Calculated properties

KTi2F7 (space group I4/mmm)
functional: DFT-r2SCAN
largest atomic moment: 0.64 μB
magnetisation: 0.00 T
lead of parallel spins over the best other order: -22 meV per magnetic atom

CdCrCl4 (space group I41md)
functional: DFT-PBE
theoretical least direct gap: 0.90 eV

NaSH (space group P21/m), gap: G0W0, wavelength: 589, thickness: 500
functional: DFT-r2SCAN
theoretical Kane energy of the transition across the least direct gap: 3.05 eV

BaPt3Au2 (space group P6/mmm)
functional: DFT-r2SCAN
formation energy: -0.56 eV per atom

Zr2CrPd3 (space group P-3m1)
functional: DFT-PBE
formation energy: -0.46 eV per atom

AuInBr4 (space group C2/c)
functional: DFT-PBE
magnetic moment: 0.00 μB per atom

Be<sub>15</sub>Cu<sub>2</sub>Ti<sub>2</sub> (space group R-3m, no. 166)
functional: PET-MAD corrected by r²SCAN
heat of fusion per volume of the cold crystal: 4.10 kJ/cm³

V<sub>2</sub>ThMnO<sub>8</sub> (space group I-4m2, no. 119)
functional: r²SCAN+U
largest atomic moment: 4.41 μB
magnetisation: 0.00 T
lead of parallel spins over the best other order: -1 meV per magnetic atom

barium titanium selenide (BaTiSe<sub>3</sub>) (space group Pna2<sub>1</sub>, no. 33)
functional: DFT-r2SCAN
magnetic moment: 0.00 μB per atom

TaBeBC (space group P-3m1)
functional: DFT-PBE
volume: 8.8 Å³ per atom

ScLiRb<sub>2</sub>F<sub>6</sub> (space group Fm-3m, no. 225)
functional: r²SCAN0
magnetic moment: 0.00 μB per atom

Sr<sub>3</sub>SbBr<sub>3</sub> (space group Pm-3m, no. 221)
functional: diffusion Monte Carlo on cohesion (with LDA's fixed nodes, against r²SCAN+rVV10)
correction by diffusion Monte Carlo to the cohesive energy: -0.18 eV per atom

AgTlS (space group C2/m, no. 12)
functional: optB86b-vdW
density: 7.57 g/cm³
energy above competing phases: 28 meV/atom

antimony trioxide (Sb<sub>2</sub>O<sub>3</sub>) (space group Pnn2, no. 34)
functional: DFT-PBE
formation energy: -1.17 eV per atom
observed: Sb2O3 (solid I): formation enthalpy -1.4687 eV/atom (298 K)

LiCo6Ge6 (space group P6/mmm)
functional: DFT-PBE
density: 7.82 g/cm³
energy above competing phases: -31 meV/atom
cohesive energy: 4.42 eV/atom
states at Fermi level: 0.60 per eV per atom
observed: density 7.67 g/cm³

TaCsO<sub>2</sub>Br<sub>2</sub> (space group P-62m, no. 189)
functional: r²SCAN+rVV10
formation energy: -2.36 eV per atom